Task: estimate the TM result for the (10-10) surface of NbIr3 (P63/mmc) (9.6 Å film).
Answer: average DOS within approximately ±0.2 eV of the Fermi level 0.862 states/eV per atom

Q: What does r2SCAN+D3(BJ) give for MgZnGa (11-20) (P-6m2, no. 187) (8.7 Å thick layer) (remark: doubtful)?
A: The average DOS within approximately ±0.2 eV of the Fermi level is 0.382 states/eV per atom.

Task: estimate the DFT-PBEsol result for CaAg2Zn2 (100) (I4/mmm, no. 139) (8.2 Å thick layer) (remark: doubtful).
Answer: average DOS within approximately ±0.2 eV of the Fermi level 0.461 states/eV per atom

Task: estimate the PBEsol+D3(BJ) result for a (010) surface slab of Ag3O4 (~9 Å thick).
Answer: average DOS within approximately ±0.2 eV of the Fermi level 0.605 states/eV per atom

Q: What does DFT-PBEsol give for a (111) surface slab of CmPd3 (roughly 7 Å in thickness, hafnium in place of the outermost curium)?
A: The average DOS within approximately ±0.2 eV of the Fermi level is 0.483 states/eV per atom, the spin polarisation near the Fermi level is 0.60 % and the maximum local spin moment is 6.556 Bohr magnetons.

Q: What does DFT (r2SCAN) give for SrPtSb (11-20) (P-6m2, no. 187) (6.8 Å thick layer)?
A: The average DOS within approximately ±0.2 eV of the Fermi level is 0.737 states/eV per atom.

Task: estimate the r2SCAN+rVV10 result for Sc4ZrCu5 (P4/mmm, no. 123).
Answer: average DOS within approximately ±0.2 eV of the Fermi level 0.789 states/eV per atom

Q: What does HISS+SOC give for CaLaS2 (110) (P4/mmm, no. 123) (17.2 Å thick layer)?
A: The average DOS within approximately ±0.2 eV of the Fermi level is 0.241 states/eV per atom.

Q: What does HSE12s give for PdNi2Sn4 (110) (C2/m, no. 12) (11.6 Å thick layer)?
A: The average DOS within approximately ±0.2 eV of the Fermi level is 0.460 states/eV per atom.

Q: What does DFT (LDA) give for PdAuAl4 (101) (P4/mmm, no. 123) (3.4 Å thick layer) (remark: doubtful)?
A: The average DOS within approximately ±0.2 eV of the Fermi level is 0.403 states/eV per atom.

Task: estimate the hybrid DFT (HSE06) result for Au6Ag5Ge (001) (Immm, no. 71) (12.2 Å thick layer) (remark: doubtful: the k-mesh, or the interpolation on it, may be too coarse).
Answer: average DOS within approximately ±0.2 eV of the Fermi level 0.214 states/eV per atom

Q: What does DFT-PBEsol give for AuCu2Zn (100) (I-4m2, no. 119) (9.4 Å thick layer) (remark: doubtful)?
A: The average DOS within approximately ±0.2 eV of the Fermi level is 0.261 states/eV per atom.

Q: What does hybrid DFT (HSE06) give for NiAu2 (110) (I4/mmm, no. 139) (4.0 Å thick layer)?
A: The average DOS within approximately ±0.2 eV of the Fermi level is 0.335 states/eV per atom, the spin polarisation near the Fermi level is -8.52 % and the maximum local spin moment is 1.041 Bohr magnetons.

Task: estimate the DFT (r2SCAN) result for CoPd3 (R-3m, no. 166).
Answer: average DOS within approximately ±0.2 eV of the Fermi level 0.868 states/eV per atom, average vF 4.134 10⁵ m/s, spin polarisation near the Fermi level -59.57 % and maximum local spin moment 2.188 Bohr magnetons
As measured, CoPd3 (phase not stated) has an ordered moment of 2 μB (for Co, neutron diffraction).

Task: estimate the TASK result for Sc4Cu2ZnAl (R-3m).
Answer: average DOS within approximately ±0.2 eV of the Fermi level 0.579 states/eV per atom

Task: estimate the DFT-PBEsol result for the (001) surface of Rb (I4/mmm) (16.0 Å film) (remark: doubtful).
Answer: average DOS within approximately ±0.2 eV of the Fermi level 1.050 states/eV per atom

Q: What does WC give for BaCaPt (101) (P4/nmm, no. 129) (12.2 Å thick layer) (remark: doubtful)?
A: The average DOS within approximately ±0.2 eV of the Fermi level is 0.511 states/eV per atom.

Task: estimate the HISS result for a (100) film of Fe3Ir (about 8 Å thick ({0001} on the underlying hexagonal axes), with Co for the outermost Fe).
Answer: average DOS within approximately ±0.2 eV of the Fermi level 0.246 states/eV per atom, spin polarisation near the Fermi level -17.37 % and maximum local spin moment 3.297 Bohr magnetons

Q: What does WC give for MgRh2Al (110) (P4/mmm, no. 123) (10.6 Å thick layer)?
A: The average DOS within approximately ±0.2 eV of the Fermi level is 0.395 states/eV per atom.

Q: What does DFT (r2SCAN) give for Pt7Ag6 (10-11) (R-3m, no. 166) (9.0 Å thick layer)?
A: The average DOS within approximately ±0.2 eV of the Fermi level is 0.531 states/eV per atom.

Q: What does HISS give for AgInBi (001) (Immm, no. 71) (11.7 Å thick layer) (remark: doubtful)?
A: The average DOS within approximately ±0.2 eV of the Fermi level is 0.481 states/eV per atom.

Q: What does DFT (r2SCAN) give for Au5Ag (010) (Cmmm, no. 65) (12.4 Å thick layer)?
A: The average DOS within approximately ±0.2 eV of the Fermi level is 0.271 states/eV per atom.

Q: What does DFT (r2SCAN) give for the (001) surface of ScFeGe (I4/mmm) (12.5 Å film) (remark: doubtful)?
A: The average DOS within approximately ±0.2 eV of the Fermi level is 0.289 states/eV per atom, the spin polarisation near the Fermi level is -10.07 % and the maximum local spin moment is 0.827 Bohr magnetons.

Task: estimate the r2SCAN+SOC result for Ti2Ir3Sn2 (11-20) (R3m, no. 160) (11.0 Å thick layer).
Answer: average DOS within approximately ±0.2 eV of the Fermi level 0.351 states/eV per atom

Task: estimate the DFT-PBEsol result for Au2Cu3 (R-3m, no. 166).
Answer: average DOS within approximately ±0.2 eV of the Fermi level 0.303 states/eV per atom, shear modulus (VRH average) 46.33 GPa, Hill Young's modulus EH 126.2 GPa, C11 216.3 GPa, C12 117.4 GPa and C13 110.0 GPa

Q: What does DFT-PBEsol give for a (110) film of Ti4IrCu (about 8 Å thick, with Ag for the outermost Cu)?
A: The average DOS within approximately ±0.2 eV of the Fermi level is 1.145 states/eV per atom, the spin polarisation near the Fermi level is 25.54 % and the maximum local spin moment is 0.596 Bohr magnetons.

Q: What does DFT (r2SCAN) give for LaY2Sc2 (P4/mbm, no. 127)?
A: The average DOS within approximately ±0.2 eV of the Fermi level is 1.331 states/eV per atom.

Task: estimate the DFT-PBEsol result for RuPdZnGa (110) (F-43m, no. 216) (6.4 Å thick layer).
Answer: average DOS within approximately ±0.2 eV of the Fermi level 0.684 states/eV per atom

Q: What does hybrid DFT (HSE06) give for W2IrRh (100) (I4/mmm, no. 139) (7.7 Å thick layer)?
A: The average DOS within approximately ±0.2 eV of the Fermi level is 0.716 states/eV per atom.

Q: What does DFT-PBEsol give for Zr3TiRh4 (P4/mmm)?
A: The average DOS within approximately ±0.2 eV of the Fermi level is 1.088 states/eV per atom, the shear modulus (VRH average) is 26.21 GPa, the Hill Young's modulus EH is 75.05 GPa, the C11 is 195.7 GPa, the C12 is 166.2 GPa and the C13 is 183.3 GPa.

Q: What does HSEsol give for Pd8Si2P (110) (C2/m, no. 12) (7.7 Å thick layer)?
A: The average DOS within approximately ±0.2 eV of the Fermi level is 0.267 states/eV per atom.

Task: estimate the DFT-PBEsol result for CoTi2S4 (001) (C2/m, no. 12) (5.1 Å thick layer).
Answer: average DOS within approximately ±0.2 eV of the Fermi level 0.458 states/eV per atom